* BiCo8O4(PO4)3F4 (space group P1, triclinic): r2SCAN+U electron mass in the lightest direction 1.15 mₑ, electron mass in the heaviest direction 1.77 mₑ, electrons' distance to the next band at their edge 1.96 eV, electrons' least distance to the next band, among the states near their edge 1.72 eV, distance from the electrons' edge to the other spin's 0.04 eV, hole mass in the lightest direction 5.86 mₑ